Computed values

Compound; Space group; System; measured; Theory; Result
BaMn2O9As2; C2; -; -; r²SCAN+U; bulk modulus K 60 GPa
ZnBe2S3 (zinc beryllium sulfide); Fdd2; -; -; r²SCAN+rVV10; bulk modulus K 92 GPa
K2AgRhBr6 (potassium silver rhodium bromide); P-3m1; -; -; r²SCAN+rVV10; theoretical EP at the smallest direct gap 0.00 eV
Y4ZrN5 (yttrium zirconium nitride); I4/m; -; -; anisotropic Eliashberg theory in r²SCAN; anisotropic Eliashberg Tc (r2SCAN) 0.3 K
GeSi7; I-43m; -; -; r²SCAN with the gap of HSE06, with independent particles; "max. principal optical refractive index extrapolated to zero photon energy 3.36; WDD single-effective-oscillator energy Eo 4.5 eV"
FeZrF6 (iron zirconium fluoride); R-3; -; -; r2SCAN; ΔHf -3.39 eV/atom
intermetallic Nb2Co3Ga; P63/mmc; -; -; r2SCAN; bulk modulus K 188 GPa
MgAl5O8 (magnesium aluminum oxide); F-43m; -; -; r2SCAN; "difference in reflectivity between polarization directions at a wavelength of 633 nm 0 points; a* − b* 11.3"
Sc3MgN (scandium magnesium nitride); Pm-3m; -; -; r2SCAN; rms Fermi velocity 1.13 10⁵ m/s
MgAuSb (magnesium gold antimonide); F-43m; -; -; r2SCAN; "net transport spin polarization along the majority-spin direction 0.00 %; lowest Drude plasma frequency in any crystal direction 2.58 eV; intraband plasma frequency maximised over crystal directions 2.58 eV; resistivity–mean free path product 51.8 10⁻¹⁶ Ω m²; ρ0λ along the optimal transport axis 51.8 10⁻¹⁶ Ω m²; ρλ along the worst axis 51.8 10⁻¹⁶ Ω m²"
Co3InN; Pm-3m; (100) surface; -; r2SCAN; surface energy σ 1.35 J/m²
Sc2AlSi2 (scandium aluminum silicide); P4/mbm; (301) face; -; r2SCAN; surface energy σ 1.45 J/m²
cubic Mg3N2; -; -; formation enthalpy -115.2 kcal/mol (298 K); r2SCAN; ΔHf -0.92 eV/atom
NaTaN2; R-3m; -; -; HSE06; theoretical E_gap 2.24 eV
MgCaGeO4 olivine; -; -; -; r²SCAN+rVV10; "theoretical density 3.77 g cm⁻³; energy relative to the most stable decomposition products 5 meV atom⁻¹; atomization energy per atom 5.52 eV/atom"
Sr6CdZrB6O18; R-3; -; -; r2SCAN; "theoretical density 4.45 g cm⁻³; energy relative to the most stable decomposition products 0 meV atom⁻¹; atomization energy per atom 6.30 eV/atom"
Zn2SiS4; I-42m; -; -; Boltzmann equation in the hybrid HSE06; "κC/(κP + κC) at 300 K (phonon BTE, HSE06) 0.80 %; lattice thermal conductivity anisotropy ratio κ_max/κ_min at 300 K (BTE, HSE06) 1.42; LTC in the most thermally resistive direction at 300 K from the phonon Boltzmann equation at the HSE06 level 11.60 W/m·K; average phonon broadening relative to mode frequency at 300 K from the BTE with the HSE06 hybrid functional 1.57 %; orientation-averaged phonon thermal conductivity at 300 K calculated with the HSE06 hybrid functional 13.2 W/m·K"
MgZnTe2; P-4m2; -; -; evGW0; theoretical E_gap 3.19 eV
intermetallic ReAl; P4/nmm; -; -; the Boltzmann equation for a metal (r²SCAN, scaled by Ziman's formula, with PBEsol's spin-orbit correction); Ziman resistivity ρe-ph at T = 77 K (r²SCAN plus SOC correction, if any) 5.78 uOhm cm
SiTeS; C2/m; temperature: 600, bands: hse06, doping: 19; -; Boltzmann transport with scattering in proportion to the density of states (r²SCAN's bands fitted to HSE06's, with spin-orbit coupling); "Seebeck coefficient at 600 K and an electron concentration of 10¹⁹ cm⁻³ (scattering rate proportional to the DOS) -430 μV K⁻¹; Seebeck coefficient at 600 K and a hole concentration of 10¹⁹ cm⁻³ (scattering rate proportional to the DOS) 464 μV K⁻¹"
V3MoO6 (vanadium molybdenum oxide); R3; -; -; r²SCAN+U+rVV10; volume per atom 10.5 Å³ per atom
ZrGe (zirconium germanide); Cmcm; spin-orbit: if heavy; -; phonons alone in r²SCAN, at 300 K; "r2SCAN electron-phonon resistivity at 300 K, SOC-corrected where applicable 25.82 uOhm cm; electron λ_mfp (300 K, r2SCAN, any SOC correction applied) 10.5 nm"
intermetallic Sc4In3Al; P4/mmm; -; -; r2SCAN; "width of the photon-energy range with indefinite permittivity 0.00 eV; C* 1; lightness in CIE L*a*b* colour space 74; CIELAB red–green component 0.00; colour coordinate b* -1; minimum ħω_p over polarizations 3.26 eV"
Ga2BaSiSe6; P1; (110) face; -; r2SCAN; surface energy σ 0.39 J/m²